TM run on VKCs2Br6 (Fm-3m) finished: net moment = 0.20 μB/atom
PBEsol+DMFT run on MnFe5GeGa (Amm2), +1.5% uniaxial strain along [010] finished: largest lasting moment of a d shell in the paramagnet = 2.259 μB, largest instantaneous moment of a d shell = 2.813 μB
rMS-RPBEl run on MoV2Te6 (C2/m), uniaxially strained by +1.5% along [100], zero transverse strain (remark: doubtful) finished: density of states within about 0.2 eV of the Fermi level = 0.368 states/eV per atom
SevenNet-0 (machine-learned potential) run on PtCaSb2 (P4/nmm) finished: energy of formation = -0.68 eV/atom